{"formula": "monoclinic HfO2", "sg": "P21/c", "case": "C incorporated on the O sublattice, charge -1, spin 1/2, on the O site with 4 Hf at a mean 2.20 Å, about C1 symmetry, nucleus: O with 4 Hf at 2.15 to 2.22 Å, 2.69 Å from the atom with the most spin", "xc": "PBEsol on HSE06 geometries", "remark": "this charge is never the stable one", "¹⁷O A_iso [MHz]": -7.82, "oxygen-17 anisotropic hyperfine constant b, defined by A∥ = a + 2b [MHz]": -5.68, "¹⁷O NQCC [MHz]": -0.69, "atomic spin population (Voronoi partitioning) [electrons]": 0.037}
{"formula": "α-quartz SiO2", "sg": "P3221", "case": "pair made of Ge incorporated on the Si sublattice and Al incorporated on the Si sublattice, charge 0, spin 1/2, about C1 symmetry, nucleus: O with 1 Si at 1.59 Å and 1 Al at 1.69 Å, 2.72 Å from the atom with the most spin", "xc": "r2SCAN on HSE06 geometries", "remark": "HSE06, which gave the structure, may spread the hole too far; in a test radical the isotropic part was over 25% off the all-electron value", "¹⁷O A_iso [MHz]": -8.24, "oxygen-17 anisotropic hyperfine constant b, defined by A∥ = a + 2b [MHz]": -14.5}